Calculations on Bi substituting for Te in PtSeTe (P-3m1) (12.5% Bi) with r2SCAN+D3(BJ) yield a lattice constant a of 3.910 Å, a lattice constant c of 10.36 Å, a mean distance from the doped site to its 3 nearest neighbours of 2.731 Å and a change in volume per atom of 0.258 %.
Calculations on the point defect Sc_Li in ferroelectric lithium metatantalate (1 in 8) with PBEsol yield a substitution energy of -0.25 eV.
With HSE12s, we obtain for Sm2CrMoO8 (I-4m2) a density of states within about 0.4 eV of the Fermi level of 0.269 states/eV per atom, a spin polarisation near the Fermi level of 99.99 % and a largest spin moment on one atom of 5.376 μB.
Calculations on the (110) surface of Ga3PAs2 (C2221) (15.9 Å film) with WC yield an ionization energy of 4.90 eV.
With HISS+SOC, we obtain for the point defect Pd_Ru in Ru2B3 (P63/mmc) (1 in 16) a density of states within about 0.4 eV of the Fermi level of 0.141 states/eV per atom.
Calculations on the point defect Cu_Ti in TiPd2 (I4/mmm) (1 in 9) with HSE06 yield a substitution energy of 1.93 eV.
With PET-OMAD-S (machine-learned potential), we obtain for a neutral Ta-on-Nb antisite in Ta4Nb2C3 (P31m) (27-atom cell, from the pure elements) a formation energy of -0.14 eV.
With WC, we obtain for the point defect V_Tl^0 in Lu5Tl3 (P63/mcm) (32-atom cell) a density of states within about 0.4 eV of the Fermi level of 0.973 states/eV per atom.
With r²SCAN, we obtain for the point defect Ga_Co (site 1 of 3) in FeCo3B4 (Pm) (1 in 12) a lattice constant a of 3.922 Å, a lattice constant b of 3.005 Å, a lattice constant c of 5.303 Å, a mean distance from the doped site to its 7 nearest neighbours of 2.244 Å and a change in volume per atom of 1.730 %.
Calculations on the point defect Pb_Sc in Sc4C3 (I-43d) (1 in 16) with mTASK yield a net spin moment of the cell of 1 μB and a largest spin moment on one atom of 0.107 μB.
With HSE06, we obtain for the point defect Cu_Au in Ni3AuC (Pm-3m) (1 in 8) (remark: doubtful: the cell isn't fully relaxed) a substitution energy of -2.97 eV.
Calculations on the point defect Si_Ti in β-dibarium titanate (1 in 4) with HSE06 yield a substitution energy of 0.43 eV.
Calculations on TiNbMo4 (Cmmm) with HSE06 yield a calculated band gap of 0.00 eV.
With SG4, we obtain for the (110) facet of Rb5Cl4I (I4/mmm) (10.1 Å film) (remark: doubtful: it includes the strain energy of another functional's geometry) a surface energy of 0.06 J/m2.
Calculations on the (10-10) facet of Ni5Al (P-62m) (14.9 Å film) with HISS (remark: doubtful) yield a work function of 4.32 eV.
With HSEsol, we obtain for V2PtSi2 (P4/mbm) a density of states within about 0.4 eV of the Fermi level of 0.473 states/eV per atom.